Computed values

Formula & Symmetry & System & Method & Remark & Result \\
\hline
Mg4AsBr3Cl2 & P31m & Te substituting for Br, 1 in 9 & r2SCAN & - & c 5.467 angstrom; average distance from the dopant site to its 3 nearest neighbors 2.913 angstrom; lattice volume change on a per-atom basis 0.958 % \\
Pt$_5$S$_3$Se$_7$ & P3m1 & Se-site Bi (site 6 of 7), 1 in 21 & rev-vdW-DF2 & doubtful & c 24.86 angstrom \\